Computed values

A (010)-oriented surface of orthorhombic Y<sub>2</sub>Rh<sub>2</sub>In (#71) (film thickness 11.6 Å) was studied in WC, where its calculated band gap equals 0.0 eV.
Within hybrid DFT (HSE06), a (110)-oriented surface of tetragonal VHfTaC<sub>3</sub> (#107) (film thickness 4.4 Å) is found to have a density of states within about 0.2 eV of the Fermi level of 0.312 states/eV per atom.
Fe2GeSi (P4/mmm) was studied in hybrid DFT (HSE06), where its calculated band gap equals 0.0 eV.
Within r2SCAN-L, Zr-site Hf in tetragonal ZrPd<sub>6</sub>In (#123) (1 out of 4) (remark: doubtful: the average over energy may be far from the value at the Fermi level itself, and can even change the other way) is found to have a density of states within about 0.4 eV of the Fermi level of 0.399 states/eV per atom.